Calculated properties

crystal; space group; theory; L*; CIELAB red-green coordinate a*; CIELAB b*; metric chroma C*ab
TiNbGe; I4/mmm, tetragonal; r2SCAN; 78; 0.00; 9; 9